Calculated properties

Compound	Symmetry	Method	Density of states within about 0.2 eV of the Fermi level [states/eV per atom]	Mean Fermi velocity [10⁵ m/s]
PtAg₂	I4/mmm, No. 139	HSE06	0.283	11.98
B2 CoGa	Pm-3m	SG4	0.702	2.648